Sn-Au compound SnAu5 in #216 by DFT-r2SCAN => theoretical density 15.47 g/cm3, nearest-neighbor distance averaged over all atoms 2.910 angstrom, unit-cell edge length a 7.796 angstrom, ⟨d⟩ from the Sn site to its 16 NNs 3.268 angstrom; vs experiment: SnAu5 (ζ', hcp, R32): density = 17.08 g/cm³
CsCl-type RuTi, (110) in-plane biaxial strain of +3%, no out-of-plane cell relaxation by PET-OMat-S (machine-learned potential) => energy relative to the unstrained structure 36.45 meV per atom, average in-plane normal stress (+ tensile, − compressive) 12.44 GPa
ZnO in F-43m, at 9 GPa by PBEsol on HSE06 bands with spin–orbit coupling => spherically averaged electron mobility μ_n (300 K) 232.1 cm²/(V s); vs experiment: ZnO (adamantine, P63mc) at ambient pressure: electron mobility = 200 cm²/(V s) (300 K, Hall mobility)
Ga3Sr3SiGe2H3 in #146 by PET-OMAD-S (machine-learned potential) => speed of sound (shear waves, polycrystal) 2.663 km/s, Θ_D (elastic) 332.4 K